compound	case	functional	remark	quadrupole coupling C_Q of ¹⁷O [MHz]
a-InGaZnO₄ cooled at a rate of 270 × 10¹² K/s	O atom (bonded to 1 In and 2 Ga at 1.85 to 2.24 Å), pristine, quenched model 8	HSE06 on r2SCAN geometries	such values missed their lab check; a learned potential made the glass	5.42